Calculated properties

We ran r2SCAN meta-GGA on a Zn-for-Al substitution paired with a missing Al atom in aluminum nitride (AlN) (N↑ − N↓ equivalent to 3 μB at q = -1 and 2 μB at q = -2) (remark: the spin is unsure; the pair isn't bound at some charges; such energies were too low in their lab check) and found that its vertical emission energy if radiative (electron capture at charge -1) is 2.58 eV, its vertical photoionization energy (electron release from charge -2) is 3.61 eV, its vertical emission energy if radiative (hole capture at charge -2) is 1.30 eV and its vertical photoionization energy (hole release from charge -1) is 2.33 eV.